{"formula": "HfS", "sg": "#109", "case": "(110) face, 8.3 Å film", "xc": "HISS", "calculated smallest direct gap [eV]": 0.297}
{"formula": "Fe6Al2B", "sg": "#189", "xc": "HSE06 hybrid DFT", "density of states within about 0.4 eV of the Fermi level [states/eV per atom]": 0.293, "spin polarisation near the Fermi level [%]": -54.20, "largest spin moment on one atom [μB]": 2.816}
{"formula": "Sc4RhGa3", "sg": "#123", "case": "(110) face, 11.6 Å film", "xc": "HSEsol", "calculated band gap [eV]": 0.00}
{"formula": "NpNi2Ge2", "sg": "I4/mmm", "case": "(100) surface, 6.0 Å film", "xc": "DFT (PBEsol)", "remark": "not the ground state; doubtful", "surface energy [J/m2]": 1.77}
{"formula": "Mo3S2Se4", "case": "neutral V_Mo (next to 1 S and 5 Se) in a sheet, 27-atom cell", "xc": "r2SCAN meta-GGA", "remark": "doubtful", "electron affinity [eV]": 5.00}
{"formula": "Ag7Al3", "sg": "#6", "case": "Au_Ag (site 3 of 7), 1 in 28", "xc": "HSE06 hybrid DFT", "remark": "doubtful: it includes the strain energy of another functional's geometry", "substitution energy [eV]": -0.31}
{"formula": "YScN2", "sg": "#141", "case": "(001) face, 13.9 Å film", "xc": "HISS", "remark": "doubtful: it includes the strain energy of another functional's geometry", "surface energy [J/m2]": 1.22}
{"formula": "CdZn2Se2Te", "sg": "#156", "case": "neutral V_Cd, 24-atom cell, from the pure elements", "xc": "optB86b-vdW", "remark": "doubtful: it includes the strain energy of another functional's geometry", "formation energy [eV]": 2.45}
{"formula": "Au5Sn", "sg": "#155", "case": "Mn_Au (next to 9 Au and 3 Sn), 1 in 20", "xc": "PBEsol+SOC", "largest spin moment on one atom [μB]": 4.008, "largest orbital moment on one atom, in size [μB]": 0.010}
{"formula": "LuIr3B2", "sg": "#191", "case": "neutral V_B, 36-atom cell, from the pure elements", "xc": "PET-OMAD-S (machine-learned potential)", "formation energy [eV]": 0.45}
{"formula": "KPdH", "sg": "#63", "case": "(100) face, 10.9 Å film", "xc": "r2SCAN meta-GGA", "ionization energy [eV]": 2.96}
{"formula": "TiRuRhZn", "sg": "#216", "case": "(110) face, 6.4 Å film", "xc": "HSE06 hybrid DFT", "work function [eV]": 4.50}
{"formula": "HfTaNbC3", "sg": "#99", "case": "neutral V_Hf (site 1 of 2), 48-atom cell", "xc": "DFT (PBEsol)", "density of states within about 0.4 eV of the Fermi level [states/eV per atom]": 0.295}
{"formula": "Sr8Sn6SiGe", "sg": "#42", "xc": "DFT (PBEsol)", "density of states within about 0.4 eV of the Fermi level [states/eV per atom]": 0.473, "energy of mixing from Sr4Sn3Si and Sr4Sn3Ge in the Pmm2 structure [meV/atom]": -0.113}
{"formula": "ScNiP", "sg": "Pnma", "case": "(001) surface, 10.5 Å film", "xc": "WC", "remark": "doubtful", "work function [eV]": 2.43}
{"formula": "Ti3V", "sg": "#63", "case": "(110) face, 10.8 Å film", "xc": "SCAN+rVV10", "work function [eV]": 3.46}